Computed values

Task: estimate the PBEsol on rescaled r²SCAN geometries result for the carbon-oxygen complex with each atom occupying its own nickel vacancy in an off-centre position in NiSi (Pnma, No. 62) (MnP-type, 96 sites, relaxed pair distance 2.59 Å, unrelaxed site spacing 3.85 Å, sharing 2 host nearest neighbours, C neighbours 4 Si + 1 Ni, O neighbours 3 Si) (remark: not checked against measurements; may include binding to the vacancies beside the guests; the interaction reaches far, so further shells and periodic images may matter).
Answer: binding energy (positive if they attract) 0.078 eV

Q: What does r²SCAN+rVV10 give for a C atom (in CH3; bonded to 3 H, and to Al of the surface) of the adsorbed product of the step OMe* → O* + CH3* (earlier: OMe is adsorbed alone) on clean Al(111) surface (surface coverage 0.91 nm⁻²) (remark: the product may have lower forms)?
A: The bond length C-H is 1.09 Å, the bond length C-Al (to the surface) is 1.97 Å and the height above the adsorbate-free surface's top heavy atom is 3.0 Å.

Task: estimate the PBEsol on r²SCAN+rVV10 geometries result for a freestanding (100)-oriented tetragonal Hf0.5Zr0.5O2 (P42/nmc) thin film with a thickness of 8 cation layers (indexed with a = 3.6 Å, b = 3.6 Å, c = 5.2 Å, alternating Hf/Zr layers, coverage of 4 H2O per 37 Å² surface cell on each side) (remark: the same calculation in r2SCAN+rVV10 missed its lab check; the bare film is only metastable; it may have no barrier to the lower form; only metastable).
Answer: energy change from the bare film (per H2O taken up, negative if favorable) -1.232 eV

Task: estimate the binary-encounter-Bethe (BEB) theory on G0W0 levels//ωB97X-D3(BJ) result for gaseous ZnCl2(OH2) (name: aquadichlorozinc) (remark: this method missed its lab check).
Answer: peak total electron-impact ionization cross section 12.1 Å²

Task: estimate the DFT (r2SCAN) result for an In atom (bonded to 5 O; to 6 O without the defect; 2.36 Å from the defect) at an O vacancy holding two H (charge 0; as two H on metals; the missing O was bonded to 3 In; nearest metals In at 1.8 Å, In at 2.3 Å, In at 2.4 Å, In at 3.1 Å and In at 3.3 Å) in amorphous oxide of In and Zn in the atomic ratio 5:1 (remark: such values missed their lab check, which had only other elements; a learned potential made the glass).
Answer: quadrupole coupling C_Q of ¹¹⁵In 95 MHz and field-gradient asymmetry η 0.89

Task: estimate the rev-vdW-DF2 result for atomic F adsorbed on Co/Si-terminated CoSi2(110) (remark: this method missed its lab check).
Answer: adsorption energy (negative if bound) -5.08 eV and formation energy (against HF(g) and H2(g)) -1.18 eV

Task: estimate the optB88-vdW//rev-vdW-DF2 result for the reaction Mo(PhEt)2* → Mo(PhEt)* + PhEt* on Mo(321) precovered with 0.6 PhEt per nm² (1.67 nm² cell, PhEt: ethylbenzene) (remark: the same calculation in rev-vdW-DF2 missed its lab check on clean surfaces' barriers; any barrier to entering the layer is left out).
Answer: energy of the transition state relative to the gas-phase reactant -5.06 eV

Task: estimate the B3LYP-D4/C-PCM result for the aqueous-phase peracetic acid oxidation of the Si-Sn bond in a SiH3-SnH3 cluster representing SiGeSn (3 more waters included explicitly, 1 mol dm⁻³ etchant, oxidation proceeds stepwise) (remark: this method missed its lab check).
Answer: Gibbs energy rise at 25 °C (between the two points that set ωB97M-V's barrier) 101.5 kJ/mol

Q: What does LAK on r²SCAN geometries give for an O atom (bonded to 2 Ga and 1 Zn at 1.82 to 1.98 Å) in amorphous oxide of Ga and Zn in the atomic ratio 2:1 (defect-free, melt-quenched sample 4) (remark: such values missed their lab check; a learned potential made the glass)?
A: The quadrupole coupling C_Q of ¹⁷O is 5.84 MHz.

Q: What does RPBE on r²SCAN geometries give for a primary knock-on selenium atom in Se2W (2H form, one trajectory with 46.9 eV transferred to an atom bound to 3 tungsten atoms, supercell of 150 atoms at 0 K on the r2SCAN+rVV10 lattice, initial momentum approx. 3° off [000-1] and 128° off the direction toward a bonded neighbour, its line passing 0.2 Å from the W site 4.9 Å further on) (remark: not checked against measurements)?
A: The potential energy over the perfect crystal's (at the trajectory's highest frame) is 32.22 eV.

Q: What does DFT (r2SCAN) give for an O atom (bonded to 3 In and 1 Ga; 2.93 Å from the defect) at interstitial H (charge +1; as a hydroxyl; nearest metals In at 2.5 Å, In at 2.5 Å, In at 2.8 Å, In at 3.0 Å and In at 3.1 Å) in amorphous oxide of In and Ga in the atomic ratio 2:1 (remark: such values missed their lab check; a learned potential made the glass)?
A: The quadrupole coupling C_Q of ¹⁷O is 1.99 MHz and the field-gradient asymmetry η is 0.23.

Task: estimate the rev-vdW-DF2 result for an ordered monolayer of the carboxylic acid C8H8O2 (R-COOH → RCOO* + ½ H2, R = benzyl) on bare Ru(0001) surface (3.17 molecules/nm², 1 per cell) (remark: this kind of calculation missed its lab check; such tilts were far too large).
Answer: tilt of the tails from the surface normal 75 degrees

Q: What does DFT-LDA give for Y- and Ta-codoped o-Hf0.5Zr0.5O2 (Pca2₁), Y at 6.25% and Ta at 6.25% of the cation sublattice (ε = +2% (biaxial), (001) film, Hf14Zr14Y2Ta2O64 SQS supercell, uniform P reversal along the tetragonal-mediated path) (remark: not checked against measurements; the tetragonal structure is no minimum here, so the path may pass by others)?
A: The energy of the reversed state relative to the start, with the dopants left in place is -4.1 meV per formula unit and the spontaneous polarization (half the charge switched along c) is 49.6 μC/cm².

Task: estimate the DFT (PBEsol) result for the band of the skeletal bend at OH bonded to Ga and In (mixed with the skeletal bend at C bonded to three C and N; In-O stretch of OH bonded to Ga and In; one mode per cell) at the reacting site before the step O-H* + O-SiH2(NHtBu)* → (O)2SiH2* + tBuNH2 (earlier: SiH2(NHtBu)2 binds at O-H and loses NHtBu as tBuNH2) on amorphous InGaZnO4 with 6.9 OH/nm² (1.2 nm² surface cell) (remark: such values missed their lab check in r2SCAN+rVV10; one small patch, and a learned potential made the glass; less sure, as it couples to atoms that were held).
Answer: harmonic wavenumber 348 cm-1

Q: What does hybrid DFT (HSE06) give for zirconium replacing silicon adjacent to an interstitial potassium atom (Zr_Si–K_i) in alpha-quartz O2Si (q = 0, S = 1/2, approximately C1 symmetry) (remark: this charge is never the stable one)?
A: The net spin on all the K atoms is 0.01 electrons, the net spin on all the O atoms is 0.29 electrons, the net spin on all the Si atoms is 0.02 electrons and the net spin on all the Zr atoms is 0.69 electrons.

Task: estimate the r²SCAN+rVV10//rev-vdW-DF2 result for the reaction Co(Me-amd)2* + H* → Co(Me-amd)* + HMe-amd* on Co(0001) (HMe-amd: N,N'-dimethylacetamidine, Me-amd: N,N'-dimethylacetamidinate) (remark: this method puts whole depositions too far uphill; its magnetic state may differ from rev-vdW-DF2's).
Answer: reaction energy (each species adsorbed separately) 0.25 eV

Q: What does LAK on r²SCAN geometries give for an O atom (of a hydroxyl; neighbours Zn at 2.09 Å (which has 5 O), In at 2.21 Å (6 O), In at 2.39 Å (6 O); H at 0.972 Å; 0.97 Å from the defect) at interstitial H (charge -1; as a hydroxyl; nearest metals In at 2.5 Å, In at 2.6 Å, Zn at 2.6 Å, Zn at 2.7 Å and Zn at 2.7 Å) in In-Ga-Zn oxide (amorphous, 3:1:2 metal atomic ratio) (remark: such values missed their lab check; a learned potential made the glass; metals trap two of the electrons, and in HSE06 such forms are almost never as stable as charge +1; includes a lasting rearrangement of the glass)?
A: The quadrupole coupling C_Q of ¹⁷O is -5.94 MHz and the field-gradient asymmetry η is 0.70.

Task: estimate the DFT (r2SCAN) result for a Zn atom (bonded to 4 O; 3.60 Å from the defect) at interstitial H (charge +1; as a hydroxyl; nearest metals Zn at 2.3 Å, Zn at 2.3 Å, Zn at 2.6 Å, Zn at 2.9 Å and In at 3.0 Å) in amorphous oxide of In and Zn in the atomic ratio 1:1 (remark: such values missed their lab check; a learned potential made the glass).
Answer: quadrupole coupling C_Q of ⁶⁷Zn 26.5 MHz and field-gradient asymmetry η 0.74

Q: What does hybrid DFT (HSE06) give for an aluminum vacancy (VAl) in rhombohedral AlLaO3 (net magnetization 3 μB (q = +2), 2 μB (q = +1)) (remark: the same atoms are lower as another defect; the spin is unsure; such values missed their lab check)?
A: The effective phonon energy (charge +2, along the +2/+1 configuration coordinate) is 24 meV, the relaxation energy (charge +1, from the geometry of charge +2) is 1.45 eV, the Huang Rhys factor (charge +1, from the geometry of charge +2) is 43 and the effective phonon energy (charge +1, along the +2/+1 configuration coordinate) is 29 meV.

Q: What does r²SCAN+rVV10 give for isolated Ru_ad on Au(111) (biaxial tension, ε = 1.5%)?
A: The energy change on exchange with a surface atom is -0.867 eV.

Q: What does LAK on r²SCAN geometries give for an O atom (bonded to 3 In and 1 Ga; to 2 In and 1 Ga without the defect; 3.59 Å from the defect) at an O vacancy (charge 0; the missing O was bonded to 2 In, 1 Ga and 1 Zn; nearest metals Zn at 1.7 Å, In at 2.1 Å, In at 2.1 Å, Ga at 2.5 Å and In at 3.3 Å) in In-Ga-Zn oxide (amorphous, 1:2:1 metal atomic ratio) (remark: such values missed their lab check; a learned potential made the glass)?
A: The quadrupole coupling C_Q of ¹⁷O is -2.67 MHz.

Q: What does r²SCAN-D4/SMD//B3LYP-D4 with no outer waters give for the aqueous conversion of [Sn(C2H3O2)2(H2O)2] (distorted seesaw, singlet, ligand bound by 2 carboxyl O) to [Sn(C2H3O2)2] (pyramidal, with the ion at the apex, singlet, ligand bound by 4 carboxyl O) (balanced by liquid water; ligand, in any protonation state: acetate) (remark: not checked against measurements)?
A: The standard Gibbs energy change at 25 °C is -11.3 kJ/mol.

Task: estimate the hybrid DFT (HSE06) result for arsenic replacing nitrogen adjacent to arsenic replacing nitrogen (AsN–AsN) in GaN (charge +1, spin 1/2, about Cs symmetry, nucleus: Ga with 2 N at 1.87 Å and 2 As at 2.29 Å, 2.29 Å from the atom with the most spin) (remark: the isotropic part lacks core polarization).
Answer: principal ⁶⁹Ga hyperfine value (smallest in size) 9.33 MHz, principal ⁶⁹Ga hyperfine value (middle in size) -74.8 MHz and principal ⁶⁹Ga hyperfine value (largest in size) -78.6 MHz

Task: estimate the r²SCAN+rVV10 result for SiMe3Cl adsorbed on chlorinated α-Al2O3(0001), with 5.1 terminal Cl and 5.1 bridging OH per nm² (0.73 intact molecules per nm²).
Answer: deformation energy of the surface 0.35 eV, deformation energy of the adsorbate 0.05 eV, interaction energy of the deformed adsorbate and surface -0.77 eV and nonlocal dispersion term of the adsorption energy -0.38 eV

Task: estimate the r²SCAN with semicore states result for a Ga atom (bonded to 4 O at 1.86 to 1.90 Å) in In-Ga-Zn oxide (amorphous, 2:3:1 metal atomic ratio) (defect-free, melt-quenched sample 3) (remark: such values missed their lab check; a learned potential made the glass).
Answer: quadrupole coupling C_Q of ⁷¹Ga -12.8 MHz

Task: estimate the DFT (r2SCAN) result for indium segregated at the Cu(111)∥Al-terminated wz-AlN(0001) coincidence interface (most open Cu site, solute density 1/0.72 nm⁻², coincidence cell 13:9, twist 13.9°, ε(AlN) = -2.2%, -2.2%) (remark: not checked against measurements; an idealized interface, with no sites tried inside the AlN).
Answer: segregation energy from a substitutional site in bulk Cu (negative if bound) -0.22 eV

Task: estimate the RPBE result for NH2* on clean W2N(001) (tetragonal, β-Mo2N prototype) (0.68 intact molecules per nm²) (remark: the same calculation in r2SCAN+rVV10 missed its lab check; the surface is metastable, as it has a lower form).
Answer: adsorption energy (negative if bound) -3.26 eV

Task: estimate the hybrid DFT (HSE06) result for a near-interface V_Si at SiO2/relaxed Si0.75Ge0.25(001) (1.2 Å into the Si0.75Ge0.25 from interface 1, at a site bonded to 1 Ge + 1 O + 2 Si) (remark: one site in one model; includes a wider rearrangement of the stack; the carrier is trapped on other atoms nearby; its rebonding leaves an atom further out short of a bond; not converged with the cell's size; this method missed its lab check).
Answer: effective correlation energy U (charge 0) 0.88 eV

Task: estimate the DFT (r2SCAN) result for an arsenic antisite on the gallium site adjacent to boron replacing gallium (AsGa–BGa) in AsGa (charge 0, Cs symmetry, atom: the defect's B, with 4 As as neighbours).
Answer: on-site force constant (stiffest axis, with all other atoms held) 10.3 eV/Å², on-site force constant (middle axis, with all other atoms held) 9.47 eV/Å² and on-site force constant (softest axis, with all other atoms held) 8.72 eV/Å²

Q: What does HSE06 on r²SCAN geometries give for lanthanum interstitial in amorphous Ta3N5 (charge q = +3, E_F − E_VBM = E_g/2, mean of the per-cell minimum-energy sites) (remark: not checked against measurements; a learned potential made the glass)?
A: The solution energy (against a free La atom) is -10.42 eV.

Q: What does r²SCAN+rVV10 give for a freestanding Hf0.5Zr0.5O2 membrane with (100) faces and 6 cation layers, derived from the polar oIII polymorph (Pca2_1) (polarization on c, alternating Hf and Zr layers, (1×2) cell, bare surfaces, 1 Ba-for-Hf substitution and 1 O vacancy per 51 Å² cell, dopants in the middle layers) (remark: not checked against measurements; the k-mesh can miss a band edge)?
A: The ionisation energy (face with the higher vacuum level before doping) is 6.97 eV, the ionisation energy (face with the lower vacuum level before doping) is 7.64 eV, the electron affinity (face with the higher vacuum level before doping) is 3.32 eV, the electron affinity (face with the lower vacuum level before doping) is 3.99 eV and the calculated band gap (counting any surface states) is 3.65 eV.

Q: What does HSE06 ΔSCF on r²SCAN geometries give for titanium replacing zirconium adjacent to a native oxygen interstitial (Ti_Zr–O_i) in baddeleyite (O2Zr) (charge 0, atom: O with 1 O at 1.48 Å and 3 Zr at 2.12 to 2.71 Å, part of the defect) (remark: such values missed their lab check)?
A: The core-level O 1s binding-energy shift (relative to the mean over O's sites in the perfect crystal) is 2.09 eV.